DFT results

At the hybrid DFT (HSE06) level, a neutral He interstitial in BaInVF6 (P3m1) (27-atom cell, from the pure elements) (remark: doubtful: it includes the strain energy of another functional's geometry) shows a formation enthalpy of 0.82 eV.